First-principles data

Task: estimate the r2SCAN+U+rVV10 shifted to the HSE06 gap result for thallium indium vanadium bromide (TlInVBr6) (P-31c).
Answer: long-wavelength refractive index 2.00, ε_inf 3.99, n at 589 nm 2.09, Δn(λ → ∞) 0.028, refractive-index anisotropy at 589 nm 0.063 and photon energy at which the direct absorption coefficient reaches 1 μm⁻¹ 2.67 eV

Task: estimate the r2SCAN shifted to the HSE06 gap result for zinc gallium oxide (Zn2Ga2O5) (R3m).
Answer: refractive index at 589 nm (E ⊥ c) 1.96 and refractive index n in the crystallographic c direction at λ = 589 nm 1.95

Q: What does r2SCAN+rVV10 shifted to the HSE06 gap give for sodium osmium chloride (Na2OsCl6) (R-3)?
A: The long-wavelength refractive index is 1.98, the ε_inf is 3.94, the n at 589 nm is 1.99, the Δn(λ → ∞) is 0.064, the refractive-index anisotropy at 589 nm is 0.355 and the photon energy at which the direct absorption coefficient reaches 1 μm⁻¹ is 1.66 eV.

Q: What does r2SCAN give for the Rh-Pt compound Rh5Pt (P4/mmm)?
A: The interband part of Im ε(ω) at a photon energy of 3 eV is 15 and the interband part of Im ε(ω) at a photon energy of 5 eV is 3.9.